Q: What does r²SCAN+rVV10 give for a CuInP2S6-type monolayer of CuInP2S6 (at -1% biaxial strain, in a form with no polar shift, on the polar form's lattice) (remark: not checked against measurements)?
A: The E − E_polar is 221.32 meV per 10-atom cell.